According to DFT (PBE), NbVGa6 [C2/m] has a mean atomic volume of 16 Å^3/atom.
According to DFT (PBE), TaNb<sub>2</sub>C<sub>3</sub> [P-3m1, trigonal] (-1.6% biaxial strain in the (0001) plane) has a mean atomic volume of 11 Å^3/atom.